r2SCAN+rVV10 gives the band of the bend of CH bonded to two C and Ru (the 3rd highest in wavenumber of 3 such; 5 modes per cell) at the reacting site before the step O-Ru(EtCp)* + N2H4 → O-Ru(NHNH2)* + EtCpH (earlier: Ru(EtCp)(dmpd) binds at O-H and loses dmpd as Hdmpd; dmpd = 2,4-dimethylpentadienyl) on hydroxylated (101) face of α-cristobalite SiO2 with 4.9 OH nm⁻² present as single silanols (1.6 nm² cell) a relative contribution of the named vibration to the band of 77 %.
r2SCAN+rVV10 predicts that the band of the Hf-O stretch of O bonded to Hf and three Zr (mixed with the Zr-O stretch of O bonded to Hf and three Zr; Zr-O stretch of O bonded to Hf and Zr; one mode per cell) at the reacting site before the step O-H* + O-HfCl3* → (O)2HfCl2* + HCl (earlier: HfCl4 binds at O-H and loses Cl as HCl) on hydroxylated monoclinic ZrO2(-111) slab carrying 4.5 bridging OH groups per square nanometer (1.3 nm² cell) (remark: less sure, as it couples to atoms that were held) has a relative contribution of the named vibration to the band of 41 %.
r2SCAN+rVV10 gives the band of the skeletal bend at C bonded to C and three F (mixed with the symmetric C-F stretch of CF bonded to C and two F; skeletal bend at C bonded to C and two O; the highest in wavenumber of 4 such; one mode per cell) at the reacting site after the step OH* + CF3COOH → O2CCF3* + H2O on HfO2(-111) (monoclinic, hydroxylated, terminal OH 2.3/nm², bridging OH 2.3/nm²) (1.3 nm² cell) (remark: the product may have lower forms) a relative contribution of the named vibration to the band of 38 %.
r2SCAN+rVV10 gives the band of the Hf-N stretch of N bonded to two C and Hf (mixed with the rock of CH3 bonded to N; one mode per cell) at the reacting site after the step N-H* + Hf(NMe2)4 → N-Hf(NMe2)3* + HNMe2 on β-Si3N4(0001) with 6.0 NH2 and 6.0 NH per nm² (1.5 nm² cell) (remark: the product may have lower forms; less sure, as it couples to atoms that were held) a relative contribution of the named vibration to the band of 37 %.
r2SCAN+rVV10 gives the band of the rock of CH3 bonded to Al (mixed with the rock of CH3 bonded to Al and Ru; the lower in wavenumber of 2 such; one mode per cell) at the reacting site after the step AlMe3 → AlMe2* + Me* on Ru(0001), with a quarter layer of O in hcp hollows (2×2) (1.0 nm² cell) (remark: the product may have lower forms) a relative contribution of the named vibration to the band of 54 %.